Computed values

1. Ru8Si in I4/mmm, No. 139: DFT-r2SCAN compression modulus 303 GPa
2. zinc-blende gallium(III) nitride in F-43m, No. 216: vdW-DF3-opt2 compression modulus 180 GPa; vs expt.: GaN (wurtzite, P63mc): bulk modulus 210 GPa (300 K, adiabatic, from the measured elastic constants)
3. Bi3Sb2Te2 in C2/m: PET-OMAD-S (machine-learned potential) compression modulus 41 GPa
4. ordered Hg0.5Cd0.5S0.5Te0.25Se0.25 in P1, No. 1: Stillinger-Weber (force field) compression modulus 55 GPa